DFT results

r²SCAN run on La5PtAg2 (#55) finished: unscreened Drude plasma frequency ħω_p = 2.14 eV, unscreened plasma energy (minimum over polarisation directions) = 1.59 eV, energy of the lowest plasmon mode = 11.11 eV, localised surface plasmon Q factor (−ε1/ε2) for 633 nm light = 0.54, solar-weighted absorptance of an optically thick sample = 38 %, visible light transmission (VLT) through a 10 nm film = 31 %
r²SCAN run on MnThSe3 (#63) finished: shear modulus = 33.7 GPa, E-modulus = 87.3 GPa, ν = 0.30, crystal density = 7.17 g/cm3, bulk modulus = 68.3 GPa, universal anisotropy index (5G_V/GR + KV/KR − 6) = 0.28
r²SCAN run on Y2Ga3Al2 (#63) finished: volume-normalised absorption cross-section of a small spherical particle in water over 400–700 nm = 11 μm²/μm³, volume-normalised absorption cross-section of a small spherical particle in water over 700–1350 nm = 4.6 μm²/μm³
r²SCAN+rVV10 run on RbTl2TmI6 (#146) (remark: 4f levels left out) finished: calculated lowest direct bandgap = 3.60 eV